Calculated properties

triclinic Ag6BiSbS4Se4 (P1)
functional: DFT-LDA
remark: doubtful: it includes the strain energy of another functional's geometry
formation energy: 0.0 eV per atom

tetragonal Pb6CdTe7 (I4/mmm)
functional: PET-OMat-S (machine-learned potential)
formation energy: -0.4 eV per atom

tetragonal Ca2BiI (P4/mmm)
functional: HSE06 hybrid DFT
remark: doubtful: it includes the strain energy of another functional's geometry
formation energy: -1.2 eV per atom

orthorhombic ordered Sc3Hf0.5Zr0.5 (Pmm2)
functional: SOGGA11
remark: doubtful: it includes the strain energy of another functional's geometry
formation energy: 0.0 eV per atom

rhombohedral Ge6NbTe8 (R-3)
functional: r2SCAN+rVV10
formation energy: 0.0 eV per atom

rhombohedral Sn2HfPbO6 (R3)
functional: DFT-LDA
remark: doubtful: it includes the strain energy of another functional's geometry
formation energy: -2.0 eV per atom

Li2HgSiSe4 (Aem2)
functional: SCAN+rVV10
remark: doubtful: it includes the strain energy of another functional's geometry
formation energy: -0.8 eV per atom

orthorhombic ordered Ag2Al0.5Ga0.5 (Pmc2_1)
functional: rMS-RPBEl
remark: doubtful: it includes the strain energy of another functional's geometry
formation energy: -0.1 eV per atom